Computed values

When the reaction Ru(cymene)(tmm)* → Ru(tmm)* + cymene* on Ru(0001) (cymene: p-cymene, tmm: trimethylenemethane) is calculated with rev-vdW-DF2 (remark: this method missed its lab check; DFT didn't follow the whole path; the saddle is mainly another motion than the bond's breaking), the activation barrier from the adsorbed reactant is 0.88 eV and the energy of the transition state relative to the gas-phase reactant is -0.92 eV.
We ran rev-vdW-DF2 on the reaction CH2C(O)CC(CH)O* → CH2C(O)CC(C)O* + H* on Mo(110) (remark: this method missed its lab check) and found that its activation barrier from the adsorbed reactant is 0.79 eV.
We ran r²SCAN+rVV10//rev-vdW-DF2 on the reaction C6H6* → cyclo[CCHCHCHCHCH]* + H* on Rh(211) (remark: the same calculation in rev-vdW-DF2 missed its lab check; the slab's lower magnetic state isn't used) and found that its activation barrier from the adsorbed reactant is 0.78 eV and its energy of the transition state relative to the gas-phase reactant is -2.17 eV.